DFT results

monoclinic BiFeSiO<sub>5</sub> in C2/c by HSE → magnetic moment per atom 0.0 Bohr magnetons per atom
Al3SbO6 in Cmc21 by r²SCAN+rVV10 → magnetic moment per atom 0.0 Bohr magnetons per atom